First-principles data

Formula  Space group  System  Method  Remark  Result
tarbuttite (HZn2PO5)  -  Cu on the Zn site (Cu_Zn) (site 1 of 2), 1-in-8 replacement  r2SCAN+rVV10  -  net spin moment of the cell 1 μB; largest spin moment on one atom 0.712 μB
tantala  C2/m  neutral missing Ta atom (v_Ta), 28-atom simulation cell  DFT-PBEsol  -  net spin moment of the cell 5 μB; largest spin moment on one atom 1.380 μB
B-type yttria  -  neutral missing Y atom (v_Y) (site 2 of 3), 30-atom simulation cell  BLYP  -  net spin moment of the cell 3 μB; largest spin moment on one atom 0.618 μB
Na3SbSeS3  R3m  Mo substituting for Sb, 1 in 4  DFT-PBE  -  net spin moment of the cell 1 μB; largest spin moment on one atom 0.519 μB
CuAlCr4S8  I-4m2  Cd substituting for Cr, 1 in 8  DFT-PBE  -  net spin moment of the cell 20 μB; largest spin moment on one atom 2.667 μB
Sr2FeH6  Fm-3m  neutral missing Fe atom (v_Fe), 36-atom simulation cell  DFT-PBEsol  -  net spin moment of the cell 2 μB; largest spin moment on one atom 0.716 μB
MnCr2S4  Fd-3m  neutral Cr vacancy, 28-atom cell  DFT-PBE  doubtful: the moment doesn't fit the electron count, so bands are partly filled on this k-mesh  net spin moment of the cell 2.405 μB; largest spin moment on one atom 3.995 μB
rorisite (CaFCl)  P4/nmm  neutral Cl interstitial, 48-atom cell  DFT (LDA)  -  net spin moment of the cell 1 μB; largest spin moment on one atom 0.369 μB
WMoS4  P-3m1  Re on the Mo site (Re_Mo), 1-in-8 replacement  PBE+D3(BJ)  doubtful  net spin moment of the cell 0.500 μB; largest spin moment on one atom 0.135 μB
Hf2Si3C5  P3m1  neutral missing Si atom (v_Si) (site 3 of 3), 30-atom simulation cell  DFT (r2SCAN)  -  net spin moment of the cell 2 μB; largest spin moment on one atom 0.394 μB
In4PAs2Sb  Pmm2  neutral In vacancy (next to 2 As and 2 P), 32-atom cell  r2SCAN+D3(BJ)-ATM  doubtful: the moment doesn't fit the electron count, so bands are partly filled on this k-mesh  net spin moment of the cell 0.646 μB; largest spin moment on one atom 0.034 μB
MoCrS4  P-6m2  neutral S vacancy (next to 3 Cr), 24-atom cell  rev-vdW-DF2+U  -  net spin moment of the cell 10.01 μB; largest spin moment on one atom 3.035 μB
Cd5HgZn2Se8  P3m1  Sb on the Cd site (Sb_Cd) (site 5 of 5), 6.67% Sb substitution  PBE+D3  doubtful  net spin moment of the cell 0.335 μB; largest spin moment on one atom 0.217 μB
W2Mo2Se7Te  Cm  Bi substituting for Te, 1 in 4  rVV10  -  net spin moment of the cell 0.985 μB; largest spin moment on one atom 0.137 μB
IGZO  R3m  neutral Zn antisite on the Ga site (Zn_Ga), 28-atom simulation cell  DFT (LDA)  doubtful  net spin moment of the cell 0.912 μB
Y2Sc3N5  Immm  Si on the N site (Si_N) (next to 4 Sc and 2 Y), 1-in-15 replacement  DFT-PBEsol  doubtful: the moment doesn't fit the electron count, so bands are partly filled on this k-mesh  net spin moment of the cell 0.671 μB; largest spin moment on one atom 0.145 μB
molybdenum ditelluride  -  As on the Te site (As_Te) in a sheet, 12.5% As substitution  r2SCAN+rVV10  -  net spin moment of the cell 1 μB; largest spin moment on one atom 0.249 μB
Ga3AlO6  R3  neutral Al vacancy, 40-atom cell  DFT (r2SCAN)  -  net spin moment of the cell 3 μB; largest spin moment on one atom 0.527 μB
CdS  I-4m2  Mn substituting for Cd, under +2% of biaxial strain in the (001) plane, 12.5% Mn  optB88-vdW  -  net spin moment of the cell 5 μB; largest spin moment on one atom 4.523 μB
HfZr2TiO8  I-4  neutral Zr vacancy (4-fold site), 24-atom cell  DFT-PBEsol  -  net spin moment of the cell 4 μB; largest spin moment on one atom 0.411 μB
CdAs2O6  P-31m  neutral As vacancy, 27-atom cell  DFT-PBE  -  net spin moment of the cell 5 μB; largest spin moment on one atom 0.695 μB
In3GaSe2S2  P3m1  Ge substituting for In (next to 1 Ga and 3 S), 8.33% Ge  HSE03  doubtful  net spin moment of the cell 0.493 μB; largest spin moment on one atom 0.049 μB
InGaB2N4  I-4  neutral missing B atom (v_B) (site 2 of 2), 32-atom simulation cell  DFT-PBEsol  doubtful  net spin moment of the cell 3 μB; largest spin moment on one atom 0.418 μB
InAlO3  R32  Pb on the In site (Pb_In), 1-in-8 replacement  DFT (LDA)  -  net spin moment of the cell 0.919 μB; largest spin moment on one atom 0.125 μB
perovskite potassium magnesium trifluoride  Pm-3m  neutral Li interstitial defect (Li_i), 40-atom simulation cell  DFT (r2SCAN)  doubtful  net spin moment of the cell 0.298 μB; largest spin moment on one atom 0.004 μB
rutile-type silicon dioxide  -  Bi on the Si site (Bi_Si), 1-in-8 replacement  hybrid DFT (HSE06)  doubtful  net spin moment of the cell 0.000 μB; largest spin moment on one atom 0.000 μB
Al4PAs3  Amm2  neutral Al vacancy (next to 3 As and 1 P), 32-atom cell  PBE+D3(BJ)  doubtful  net spin moment of the cell 0.480 μB; largest spin moment on one atom 0.119 μB
BiF5  I4/m  neutral F vacancy (1-fold site), 24-atom cell  revPBE+D3(BJ)  -  net spin moment of the cell 1 μB; largest spin moment on one atom 0.273 μB
zinc-blende BeSe  F-43m  P substituting for Se, 1 in 27  SCAN  doubtful: the moment doesn't fit the electron count, so bands are partly filled on this k-mesh  net spin moment of the cell 0.772 μB; largest spin moment on one atom 0.113 μB
CaRh2O4  Fd-3m  F substituting for O, 6.25% F  PW91  -  net spin moment of the cell 0.988 μB; largest spin moment on one atom 0.307 μB
willemite-II silicon nitride  I-43d  C on the N site (C_N), 1-in-16 replacement  DFT-PBE  -  net spin moment of the cell 1 μB; largest spin moment on one atom 0.221 μB
InAl2P3  Imm2  neutral missing P atom (v_P) (next to 2 Al and 2 In), 30-atom simulation cell  DFT-PBEsol  -  net spin moment of the cell 0.998 μB; largest spin moment on one atom 0.049 μB